Compound; Symmetry; Case; Functional; Remark; net spin magnetic moment per cell [μB]; Largest local spin magnetic moment μ_spin [μB]
AlGa2InO6; R3; cadmium on the indium site, site fraction 1/4; GGA-PBEsol; -; 1; 0.127
MgCuO3; R-3; neutral Mg vacancy, 40-atom cell; SCAN; -; 6; 0.865
Hf2GeSiO8; I-4; neutral Hf vacancy (site 2 of 2), 24-atom cell; LDA; -; 0.000; 0.000
Cs2ReCl6; Fm-3m; Te substituting for Cl, 1 in 24; LDA; -; 10.94; 2.147
Cu2FeGeS4; I-42m; neutral Ge vacancy, 32-atom cell; HSE; not the ground state; 16; 3.583
wurtzite aluminum nitride; P63mc; neutral interstitial hydrogen, 36-site supercell; rSCAN; -; 1; 0.300
rock salt cadmium oxide; -; nitrogen on the oxygen site, site fraction 1/16; PBE+D3; -; 0.902; 0.402
TiMg2GeO6; R3; neutral magnesium vacancy (site 2 of 2), 40-site supercell; GGA-PBEsol; -; 2; 0.196
ferroelectric orthorhombic hafnium oxide; -; lanthanum on the hafnium site, site fraction 1/8; r²SCAN; -; 0.999; 0.461
InSc3N4; I4/mmm; neutral scandium vacancy (site 2 of 2), 32-site supercell; GGA-PBE; doubtful: the moment doesn't fit the electron count, so bands are partly filled on this k-mesh; 1.148; 0.129
PbSb2O6-type SrSb2O6; P-31m; neutral Sb interstitial, 27-atom cell; PBEsol+D3; doubtful; 0.122; 0.011
novgorodovaite (CaCH2O3Cl); -; scandium on the calcium site, site fraction 1/4; GGA-PBEsol; -; 0.998; 0.129